PET-OMat-S (machine-learned potential) predicts that HfZrZnN [C2/m] (2 + 2 superlattice) has a bulk modulus of 138 GPa.
PET-OMat-S (machine-learned potential) predicts that CsAuHgTeSe [No. 51] (2 + 2 superlattice) has a volume of 37.1 Å³/atom.
MACE-MPA-0 (machine-learned potential) predicts that Li2AgAuP4 [No. 1] (2 + 2 superlattice) has a volume of 18.0 Å³/atom.
MACE-MPA-0 (machine-learned potential) gives CrMoP2 [P-3m1] (1 + 1 superlattice) an elastic Debye temperature of 624.7 K.
DFT-LDA predicts that Ni5CuSb2 [R-3m] (remark: doubtful: it includes the strain energy of another functional's geometry) has a formation energy of -0.05 eV/atom.
MACE-MPA-0 (machine-learned potential) predicts that MgCu2SnSe2S2 [No. 3] (1 + 1 superlattice) has a shear modulus (Hill average) of 19.89 GPa, a Young's modulus (Hill average) of 53.24 GPa, a highest zone-centre vibration of the computed cell of 312.9 cm⁻¹, a Poisson's ratio (Hill average) of 0.338, a longitudinal speed of sound in a polycrystal of 4.266 km/s and a transverse speed of sound in a polycrystal of 2.109 km/s.
r²SCAN gives TiCoRhSi [No. 65] (2 + 2 superlattice) a formation energy of -0.73 eV/atom.
GGA-PBEsol gives CrRu2Ga2 [No. 139] a formation energy of -0.12 eV/atom.
HSE gives WPtRhCo [No. 28] (2 + 2 superlattice) a net magnetic moment of 0.42 μB/atom.
GGA-PBEsol predicts that AlGaTe2 [No. 129] (2 + 2 superlattice) has a formation energy of -0.24 eV/atom.
SevenNet-0 (machine-learned potential) predicts that BaLaLuO2 [Pmmn] (2 + 2 superlattice) has a formation energy of -2.33 eV/atom.
DFT-LDA predicts that TlAlPAs [Pmm2] (remark: doubtful: it includes the strain energy of another functional's geometry) has a formation energy of -0.14 eV/atom.